Computed values

orthorhombic Fe₅Pt₂PdNi₂ [#47]
functional: HSE12s
remark: doubtful: the cells may be in different spin or electronic states, so their differences needn't come from the stated change
DOS near E_F (about ±0.2 eV): 0.300 states/eV per atom
spin polarization around the Fermi energy: -37.98 %
max. atomic spin moment m_s: 3.625 Bohr magnetons

tetragonal MgPd₄Zn₂Ga [#123], neutral Ga vacancy, simulation box of 32 atoms
functional: r2SCAN+SOC
DOS near E_F (about ±0.4 eV): 0.251 states/eV per atom

triclinic BaAgF₅ [#2], O dopant on a F site (site 2 of 5), 1 of 20 replaced
functional: mBEEF
total spin moment per cell: 1 Bohr magnetons
max. atomic spin moment m_s: 0.825 Bohr magnetons

Sr4Mg3Zn2 [C2/m]
functional: PET-OMat-S (machine-learned potential)
heat of formation: -0.1 eV atom⁻¹

monoclinic FeTaTe₃ [#11]
functional: BEEF-vdW
DOS near E_F (about ±0.2 eV): 0.540 states/eV per atom
spin polarization around the Fermi energy: 0.35 %
max. atomic spin moment m_s: 2.118 Bohr magnetons

(0 1 0)-oriented monoclinic InAlTe₃ surface [#9], t_film = 12.9 Å
functional: PET-OMAD-S (machine-learned potential)
surface energy σ: 0.3 J m⁻²

Sc3O [R-3c]
functional: PBEsol
atomic volume: 17 A^3/atom

rhombohedral K₄BeAs₂ [#166]
functional: r2SCAN
lattice constant a: 5.674 angstrom
lattice constant c: 25.86 angstrom
lab value: a = 5.681, c = 25.8 Å